compound, symmetry, method, remark, energy of mixing from MnGa12 and MnZn12 in the Im-3 structure [meV/atom]
monoclinic intermetallic MnZn₁₁Ga, Cm, GGA-PBEsol, doubtful: the cell and its end members may not have kept one structure, -10.59